DFT results

* CaN2O4Ta2Zn in No. 121: r2SCAN meta-GGA (remark: doubtful: the cell and its end members may not have kept one structure) CaTaNO2–ZnTaNO2 mixing energy (I4/mcm endmembers as reference) -3.399 meV per atom